dissociation of adsorbed Ta(CH3OH)(CH3O)2(NH) to adsorbed Ta(CH3O)2(NH) and CH3OH on N-terminated ε-TaN(10-11); RPBE//rev-vdW-DF2; forward barrier Ea,fwd, referenced to the adsorbed reactant 0.38 eV
Mo(110) surface reaction step MoOF4(s) + SiH3(s) → MoOF3(s) + SiH3F(s), with (s) denoting an adsorbed surface species; RPBE//rev-vdW-DF2 (remark: this method puts whole depositions too far uphill); reaction energy with each species adsorbed separately -1.10 eV
reaction Ru(tmm)(CO)3* + O* → Ru(CH2C(CH)CH2)(CO)3* + OH* on Ru(10-11), tmm: trimethylenemethane; harmonic transition-state theory on optB88-vdW//rev-vdW-DF2 (remark: the same calculation in rev-vdW-DF2 missed its lab check on barriers); log10 of the forward rate constant in s⁻¹ at 200 °C, per site at unit coverages -0.6; log10 of the forward rate constant in s⁻¹ at 300 °C, per site at unit coverages 1.8; log10 of the forward rate constant in s⁻¹ at 400 °C, per site at unit coverages 3.5; 300 °C reverse rate constant per site at unit coverages, log10(k/s⁻¹) -0.7
amorphous phase of In-Ga-Zn-O with 4:1:1 cation stoichiometry, O atom (neighbours Ga at 1.86 Å (which has 4 O), In at 2.06 Å (6 O), In at 2.17 Å (6 O); 3.73 Å from the defect) at an O vacancy holding one H (charge -1; as H on metal; the missing O was bonded to 3 In and 1 Ga; nearest metals In at 1.6 Å, In at 1.7 Å, In at 2.5 Å, In at 3.3 Å and In at 3.4 Å); LAK on r2SCAN geometries (remark: such values missed their lab check; a learned potential made the glass; it may ionize in a larger cell; metals trap two of the electrons, and in HSE06 such forms are almost never as stable as charge +1); ¹⁷O quadrupolar coupling constant C_Q 4.15 MHz; EFG tensor asymmetry 0.30
amorphous phase of In-Ga-Zn-O with 1:1:2 cation stoichiometry, In atom (bonded to 5 O; 3.34 Å from the defect) at an O vacancy holding one H (charge -1; as H on metal; the missing O was bonded to 1 Ga and 2 Zn; nearest metals Zn at 1.6 Å, Zn at 1.9 Å, Ga at 2.0 Å, Zn at 2.9 Å and Ga at 3.3 Å); HSE06 on r2SCAN geometries (remark: such values missed their lab check, which had only other elements; a learned potential made the glass; it may ionize in a larger cell; metals trap two of the electrons, and in HSE06 such forms are almost never as stable as charge +1); ¹¹⁵In C_Q -321 MHz
CuCl2 (bulk) (space group C2/m), etch reaction CuCl2(s) + CH4(g) → CuCl(CH3)(g) + HCl(g); RPBE//r2SCAN+rVV10 (remark: only r2SCAN+rVV10 has a lab check's verdict); overall reaction energy per removed atom 1.95 eV
ordered Ga0.125Al0.875N (space group Cm, monoclinic), substitutional W on the Al site, ordered alloy, Wyckoff position 4b, coordinated by 4 N at an average distance of 1.89 Å; HSE06 hybrid DFT; ZPL (e⁻ capture at q = +2) 3.00 eV; Franck–Condon shift for electron capture at charge +2 0.76 eV; average vibrational quantum for electron capture by a centre of charge +2 93 meV; Huang–Rhys factor S (lower bound, electron capture, q = +2) 8.1; classical electron capture barrier for charge state +2 1.67 eV; free-to-bound emission peak (radiative electron capture, initial q = +2) 2.25 eV
clean (010)-oriented NiSi surface (Pnma convention, b shorter than a and c), surface Si atom (bonded to 4 Ni and Si, and to N of the adsorbate; level with the adsorbate-free surface's top heavy atom) beside intact adsorbed Co(CO)3(NO), at a coverage of 0.89/nm²; PBEsol ΔSCF on r2SCAN+rVV10 geometries (remark: its lab check passed, but had no case like this; the thin slab distorts; the surface is metastable, as it has a lower form; partly dissociated, with a bond stretched by over 18%; a bond of the surface opens); Si 2p3/2 core-electron binding energy (CEBE) from EF on a scale anchored to one measured line 99.71 eV; silicon 2p3/2 core-electron binding energy shift (ΔCEBE) from the same level in the substrate -0.06 eV
tetragonal YC2 (space group I4/mmm, tetragonal), monocrystalline, zero surface specularity, mean over crystallographic orientations; r2SCAN+SOC + a Boltzmann size-effect model (remark: not checked against measurements; its bulk resistivity comes from a calculation that missed its lab check); ρ_film (5 nm, 295 K) 25.7 uOhm cm; ρ_film (10 nm, 295 K) 20.3 uOhm cm; ρ_film (20 nm, 295 K) 17.5 uOhm cm; ρ_film (50 nm, 295 K) 16.0 uOhm cm
gas-phase reaction Ta(NtBu)(NEtMe)3 + HF → Ta(NtBu)F(NEtMe)2 + HNEtMe; transition-state theory on PBE0-D3(BJ) (remark: not checked against measurements; the reactants first form a complex; the barrier from the reactants' complex may be much higher); log10 of the pseudo-first-order rate constant in s⁻¹ at 100 Pa of co-reactant and 200 °C 5.7; log10 of the pseudo-first-order rate constant in s⁻¹ at 100 Pa of co-reactant and 300 °C 5.0; log10 of the pseudo-first-order rate constant in s⁻¹ at 100 Pa of co-reactant and 400 °C 4.6
amorphous phase of In-Ga-Zn-O with 3:1:1 cation stoichiometry, O atom (bonded to 3 In and 1 Zn; 3.99 Å from the defect) at interstitial H (charge +1; as a hydroxyl; nearest metals In at 2.6 Å, In at 2.6 Å, In at 2.8 Å, In at 2.9 Å and In at 3.1 Å); LAK on r2SCAN geometries (remark: such values missed their lab check; a learned potential made the glass); ¹⁷O quadrupolar coupling constant C_Q 2.74 MHz
Mo2N (space group I41/amd, tetragonal), randomly distributed O_N substitutional defects, 6.2 defects per 100 lattice sites, i.e. 19% of the N sublattice, static lattice, directionally averaged; r2SCAN + Kubo-Greenwood on PBEsol geometries (remark: not checked against measurements; the perfect host distorts too; even the perfect host changes shape in PBEsol, so it may not keep this structure); residual electrical resistivity 51.8 uOhm cm; residual resistivity per unit defect concentration 8.3 μΩ cm per % of sites
5-cation-layer rutile (P42/mnm) SnO2(101) slab in vacuum, clean surface; r2SCAN on r2SCAN+rVV10 geometries (remark: not checked against measurements); surface energy per unit area (mean of both faces) 1.73 J/m²; E − E_bulk(rutile, P42/mnm) 585.4 meV per cation; abs. face-to-face vacuum-level offset 0.00 eV
amorphous phase of In-Ga-Zn-O with 1:3:2 cation stoichiometry, Ga atom (neighbours O at 1.80, 1.82 and 1.83 Å; H at 1.74 Å; nearest metal Ga at 3.05 Å; 1.74 Å from the defect) at an O vacancy holding one H (charge 0; as H on metal; the missing O was bonded to 3 Ga; nearest metals Ga at 1.9 Å, Ga at 1.9 Å, Ga at 2.0 Å, Ga at 3.3 Å and Ga at 3.3 Å); HSE06 on r2SCAN geometries (remark: a learned potential made the glass; it may ionize in a larger cell; this form is never the stable one in HSE06); Ns↑ − Ns↓ in the atom's PAW sphere 0.009 electrons; p-orbital spin population in the atom's PAW sphere 0.013 electrons; atomic d spin population ρd within the PAW radius 0.005 electrons
transition state in the aqueous oxidation of the Si-Ge bond of SiH2(GeH3)-GeH3 (a cluster model of SiGe) by H2O2 with HCl, 3 further explicit waters, etchant at 1 mol/L, its parts already together, one-step oxidation; at this point: Si-O forms, Ge-O forms, Si-Ge breaks, O-O breaks and H transfer; B3LYP-D4/C-PCM; Si–Ge_LG distance (LG: leaving group) 2.495 angstrom; imaginary-mode frequency νi (magnitude) 604 cm^-1; Si···O distance for the bond being formed 2.165 angstrom; angle between the incoming and leaving groups at the reaction center 69 °
amorphous In-Zn oxide (In:Zn = 5:1), O atom (bonded to 3 In; 3.20 Å from the defect) at an O vacancy (charge 0; the missing O was bonded to 4 In; nearest metals In at 2.1 Å, In at 2.2 Å, In at 2.6 Å, In at 2.7 Å and Zn at 3.3 Å); r2SCAN meta-GGA (remark: such values missed their lab check; a learned potential made the glass; the structure isn't a minimum in HSE06); ¹⁷O quadrupolar coupling constant C_Q 5.85 MHz; EFG tensor asymmetry 0.24
amorphous TiO2 with 4.1 OH per 100 Å² of surface, bis(2,4-dimethylpentadienyl)ruthenium adsorbed, 1.46 nm² supercell; transition-state theory on rev-vdW-DF2//r2SCAN+rVV10 (remark: not checked against measurements; one patch of a glass that a learned potential made); Arrhenius activation energy of molecular desorption at 250 °C 0.97 eV; log10 k_des (k_des in s⁻¹) for desorption of the intact molecule at 150 °C 6.1; log10 k_des (k_des in s⁻¹) for desorption of the intact molecule at 250 °C 8.4; log10 k_des (k_des in s⁻¹) for desorption of the intact molecule at 350 °C 9.8; log10 k_des (k_des in s⁻¹) for desorption of the intact molecule at 450 °C 10.9
one Br atom interacting with a free-standing 1H-WS2 monolayer containing one V_S on its top face, where it lands from below; rev-vdW-DF2 on r2SCAN+rVV10 geometries; net spin moment 1 μ_B
gas-phase reaction HfI4 + cyclo[OSiH2OSiH2OSiH2] → Hf(OSiH2OSiH2OSiH2I)I3, second reactant: a molecular model of a siloxane ring of three Si; surface modeled: silica; PBE0-D3(BJ)//ωB97X-D3(BJ) (remark: not checked against measurements); enthalpic barrier at 298 K from infinitely separated reactants along the singlet reaction path 48.4 kJ/mol
rutile TiO2 with 1 Sb for Ti and 1 N for O in 8 formula units, lowest arrangement found, stress-free, space group Imm2, the ideal rutile cell's axes a ≤ b; PBEsol on r2SCAN+rVV10 geometries (remark: not checked against measurements); average a-axis dynamical effective charge of antimony 5.74 e; average Sb Born charge Z* parallel to b 5.74 e; site-averaged BEC of Sb along c 6.09 e; average a-axis dynamical effective charge of titanium 5.85 e; average Ti Born charge Z* parallel to b 5.85 e; site-averaged BEC of Ti along c 7.38 e
vapor-phase H2O addition to MoO2Br2 producing MoO(OH)2Br2; r2SCAN-D4//ωB97X-D3(BJ) (remark: not checked against measurements); ΔrH(298 K) -9.3 kJ/mol
ZnGaInO4 (space group P2/m, monoclinic), substitutional N on the O site paired with substitutional N on the O site, Ga and Zn ordered in rows, charge +1, Ci but nearly C2h symmetry, local vibrational mode: the 3rd highest of 3 found about its light atoms; HSE06 at r2SCAN's lattice (remark: its lab check passed, but had no case like this; the defect has a further local mode, which wasn't calculated); vibrational frequency in the harmonic approximation 751 cm^-1
gaseous Mo(O)Et⁻, triplet, anion of: ethyloxomolybdenum; ωB97M-V//ωB97X-D3(BJ) (remark: the singlet is spin-contaminated, so the true gap is probably about twice this; a ground state's spin is unsure); singlet–triplet electronic energy gap (ES − ET) 0.33 eV
H-terminated Si(100)-(2×1) (one H per dimer atom), Cl atom (in AlCl2; bonded to Al; one of 2 alike) of the adsorbed product of the step Si-H* + AlCl3 → Si-AlCl2* + HCl, at a coverage of 0.85/nm²; HSE06 ΔSCF on r2SCAN+rVV10 geometries (remark: its lab check passed, but had no case like this; the product may have lower forms); Cl 2p3/2 core-electron binding energy (CEBE) from the adsorbate-free substrate's vacuum level on a scale anchored to one measured line 204.22 eV
structurally amorphous Ni2Si, static configuration from a melt quench; LDA + Kubo-Greenwood on PBEsol geometries (remark: the same calculation in r2SCAN missed its lab check on glasses; a learned potential made the glass); ρ0 121 uOhm cm
alpha-quartz SiO2 (space group P3221), Al on Si's site next to Al on Si's site, charge -1, spin 1/2, about C1 symmetry, nucleus: Si with 4 O at 1.58 to 1.63 Å, 3.59 Å from the atom with the most spin; PBEsol on HSE06 geometries (remark: the isotropic part lacks core polarization); isotropic hyperfine interaction with the ²⁹Si nucleus 3.72 MHz; silicon-29 dipolar hyperfine coupling constant (A∥ − A_iso)/2 -0.50 MHz
gaseous RuCp2, partial pressure 10 Pa in 100 Pa of N2; unimolecular rate theory on ωB97M-V//PBE0-D3(BJ) (remark: this method missed its lab check on main-group rates); log10 of the upper limit to the total single-step unimolecular decomposition rate in s⁻¹ at 100 °C -50.3; log10 of the upper limit to the total single-step unimolecular decomposition rate in s⁻¹ at 200 °C -35.8; log10 of the upper limit to the total single-step unimolecular decomposition rate in s⁻¹ at 300 °C -26.4; log10 of the upper limit to the total single-step unimolecular decomposition rate in s⁻¹ at 400 °C -19.7
gas-phase ion-pair dissociation e⁻ + InBrI → InBr⁺ + I⁻ + e⁻; CCSD(T)//ωB97X-D3(BJ) (remark: not checked against measurements); thermodynamic threshold energy at 0 K 7.11 eV
Cu (space group Fm-3m), Ta migration by the vacancy mechanism, path: the lowest for long-range travel, on Cu's site, paired with a vacancy of Cu; r2SCAN meta-GGA; barrier height for migration 0.75 eV
gaseous W(CO)5(NCMe), name: (acetonitrile)pentacarbonyltungsten; binary-encounter-Bethe (BEB) theory on Hartree-Fock orbitals with an ωB97M-V threshold (remark: not checked against measurements; its ionization threshold is unsure; Hartree-Fock's electronic state may differ from DFT's); total ionisation cross section σ_ion for 8 eV electrons 0.452 Å²; total ionisation cross section σ_ion for 10 eV electrons 1.89 Å²; total ionisation cross section σ_ion for 12 eV electrons 3.15 Å²; total ionisation cross section σ_ion for 15 eV electrons 4.68 Å²; total ionisation cross section σ_ion for 20 eV electrons 8.36 Å²; total ionisation cross section σ_ion for 30 eV electrons 15.8 Å²
monoclinic (P21/c) ZrO2 with Y on 12.5% of the cation sites, Ge on 6.25% of the cation sites and compensating vacancies on 3.12% of the O sites, stress-free, one quasi-random Zr26Y4Ge2O62 cell; DFT-LDA; orientationally averaged static dielectric constant, clamped cell 18.3; lowest principal static dielectric constant at constant strain 16.2; ε2^S (static, ε1^S ≤ ε2^S ≤ ε3^S, principal values) 18.7; largest principal static relative permittivity ε^S 20.1
PO on Ir(111); rev-vdW-DF2; q_Bader(ads) 0.12 e; ΔWF on adsorption, 1.03 nm² per adsorbate 0.60 eV; highest harmonic vibrational frequency of the adsorbate 1213 cm^-1